## orthorhombic Ru₂GeSb (No. 26)
r²SCAN results
average volume per atom: 17 A^3/atom

## La3Si2 (P4/mbm)
r²SCAN results
lanthanum 5d occupation number per atom: 2.2
occupied La 5d band centre relative to E_F: -1.52 eV
lanthanum 4f occupation number per atom: 0.1
occupied La 4f band centre relative to E_F: -1.16 eV
silicon 3p occupation number per atom: 2.9
occupied Si 3p band centre relative to E_F: -1.97 eV

## monoclinic Ag₂MnFe₂P₃O₁₂ (No. 15)
r2SCAN+U results
conduction-band effective mass: 13.00 m0

## triclinic Au₂Pt₂Pd₃ (No. 2)
r²SCAN results
plasma energy: 4.09 eV
Fermi velocity v_F (rms): 2.82 ×10⁵ m/s
ρλ: 10.6 ×10⁻¹⁶ Ω m²
ħω_p,min: 3.70 eV
highest plasma frequency ω_p in any direction: 4.39 eV
ρλ product along the best axis: 9.24 ×10⁻¹⁶ Ω m²